DFT results

| Formula | Space group | Case | Functional | Result |
|---|---|---|---|---|
| GeSi9 | Cm | +2% uniaxial strain along [010], other dimensions held | PBEsol | calculated minimum direct band gap 0.876 eV |
| Ni2InSb | Fm-3m | under 2 GPa pressure | PBEsol | a-axis length 6.270 angstrom; ρ 9.538 g/cm3; mean nearest-neighbour distance 2.715 angstrom; shortest In–neighbor distance in the first coordination shell 2.715 angstrom; longest In–neighbour distance in the first coordination sphere 2.715 angstrom; ΔV/V -1.540 % |